According to CCSD(T)//ωB97X-D3(BJ), the gas-phase dissociative ionization e⁻ + GeH(NMe2)2 → Ge(NMe2)2⁺ + H + 2 e⁻ (remark: not checked against measurements) has a reaction threshold energy from thermochemistry at 0 K of 8.71 eV.
At the B2GP-PLYP-D3(BJ)//ωB97X-D3(BJ) level, the gas-phase dissociative ionization e⁻ + WCl5(OtBu) → WCl4(OtBu) + Cl⁺ + 2 e⁻ (remark: not checked against measurements) shows a reaction threshold energy from thermochemistry at 0 K of 15.39 eV.